First-principles data

SrGeO₃(101̄) [C2/c] covered by Cu(111) [Fm3̄m] by r2SCAN+rVV10 → shortest nearest-neighbor distance across the interface 2.09 Å, interface dipole potential 1.06 eV
P63/mmc Re(0001) on Fm-3m BaS(100), fit 2 by r2SCAN+rVV10 → shortest nearest-neighbor distance across the interface 2.54 Å, interface dipole potential 2.95 eV
SiO₂(001) [I4̄2d] covered by BN(110) [F4̄3m], fit 3 by r2SCAN+rVV10 → shortest nearest-neighbor distance across the interface 1.43 Å, interface dipole potential -1.06 eV
Si(100) [Fd3̄m] covered by Bi₂OS₂(001) [P4/nmm], fit 3 by r2SCAN+rVV10 → shortest nearest-neighbor distance across the interface 2.16 Å, interface dipole potential -0.619 eV